Simulation summary

* HgZn2Co3Zr3 (space group Amm2, #38), Amm2 site ordering, fraction of unlike pairs = 50%: MACE-MPA-0 (machine-learned potential) energy relative to the Amm2 order with 33% unlike pairs 2.150 meV/atom